Simulation summary

GaAlN2 (Pmmn), +1.5% shear strain between [010] and [001] by DD-RSH-CAM => calculated band gap 4.1 eV
MoRh (P-6m2), on the lattice of RuRh by OFR2 => calculated band gap 0.0 eV; vs experiment: unstrained MoRh (phase not stated): band gap 0 eV (a metal, no gap)
Cs2WO2F4 (C2/m) by HSE06 => calculated band gap 4.1 eV
CsAu3Te2 (P-3m1) by r²SCAN (remark: doubtful: it relaxed to a cell whose proportions differ from the given one's by over 8%) => calculated band gap 2.4 eV
Sc6WO12 (R-3), +5.4% shear strain between [1-100] and [0001] by HSE06 => calculated band gap 4.7 eV
K2PdClBr3 (Amm2) by r²SCAN => calculated band gap 1.5 eV
CaBeZn2O4 (I-42m) by r2SCAN+rVV10 (remark: doubtful: it relaxed to a cell whose proportions differ from the given one's by over 8%) => calculated band gap 2.7 eV
Ru$_{2}$Ga$_{3}$ (I4/mmm) by PBEsol => calculated band gap 0.0 eV
Sr3Sc2O6 (I4/mmm), -1.2% biaxial strain in the (001) plane by HSE06 => calculated band gap 4.0 eV
SbTe (I4/mmm) by HSE06 => calculated band gap 0.0 eV
Pb$_{3}$Bi$_{2}$S$_{6}$ (R$\bar{3}$m) by rVV10 => calculated band gap 0.7 eV
Ru$_{3}$Al (Fm$\bar{3}$m) by PBEsol+DMFT => calculated band gap 0.0 eV
PbSnSSe (P2/m), -1.5% uniaxial strain along [100] by PBEsol => calculated band gap 0.0 eV
NbRuNiAl (I-4m2), at 2 GPa by rSCAN => calculated band gap 0.0 eV
θ-Al$_{2}$O$_{3}$ (C2/m), ε_[010] = -1%, uniaxial by MS-B86bl => calculated band gap 5.1 eV; vs experiment: unstrained Al2O3 (θ, C2/m): band gap 7.4 eV
In$_{6}$NP$_{4}$As (P3m1), P = 2 GPa by r2SCAN50 => calculated band gap 2.0 eV
NbIrSn (F-43m), -1.6% biaxial strain in the (001) plane by DD-r2SCANH => calculated band gap 1.0 eV
AgAu$_{2}$PS$_{4}$ (I$\bar{4}$2m) by HISS => calculated band gap 1.7 eV
Ru5Ge (P-3m1) by PBEsol => calculated band gap 0.0 eV
CdCrF6 (R-3) by HSE06 => calculated band gap 3.2 eV
TiVS$_{4}$ (P2/m), at the lattice parameters of HfVS$_{4}$ by r2SCAN+D3(BJ) => calculated band gap 0.0 eV
Ca4AsSbO (I4mm), +1.6% biaxial strain in the (100) plane by HSE12s => calculated band gap 1.8 eV
Ge$_{5}$Si$_{2}$C (Cmm2), P = 16 GPa by sX-LDA => calculated band gap 0.0 eV
2H-MoTe2 (P63/mmc), -1% uniaxial strain along [1-100] by HSE06 => calculated band gap 1.2 eV; vs experiment: unstrained MoTe2 (2H, P63/mmc): band gap 1.0 eV